Computed values

crystal  space group  case  method  remark  result
V2S5  #139  -  RPBE  doubtful: it includes the strain energy of another functional's geometry  formation enthalpy -0.3 eV/atom
Sb2S3  #166  +2.4% equibiaxial strain in (0001)  PBE+D3(BJ)  without LO-TO splitting  highest phonon wavenumber at q = 0 (without LO–TO splitting) 272 cm^-1